{"formula": "Ga9Co2Ba", "sg": "P6/mmm, no. 191", "xc": "r2SCAN", "formation enthalpy [eV/atom]": -0.34}
{"formula": "CrFeNiO4", "sg": "P2_1, no. 4", "xc": "r2SCAN+U", "formation enthalpy [eV/atom]": -1.75}